Formula; Case; Method; Remark; COM distance from the sheet midplane [Å]; in-plane radial distance r of the center of mass from the defect center [Å]; Molecular-axis tilt from the membrane normal [deg]; sum of the net atomic Bader charges in the molecule [e]; Minimum molecule–sheet distance d(H_mol–S_sheet) [Å]; Minimum molecule–sheet distance d(H_mol–Mo_sheet) [Å]
lone H₂ molecule on free-standing monolayer 1H-MoS₂ with one Mo and its full shell of six S neighbours removed; at the bottom of the physisorption potential well; r²SCAN+rVV10; the molecule can also react with the sheet; 3.59; 1.67; 81; -0.01; 3.26; 3.85